HSE06 run on cubic ordered ZnSe0.25S0.75 (P-43m, No. 215), Pt-for-Zn substitution (Pt_Zn), an ordered alloy finished: distance from the Pt atom to its nearest neighbour, S (charge -2) = 2.34 Å, displacement of the Pt atom from the lattice site (charge -2) = 0.83 Å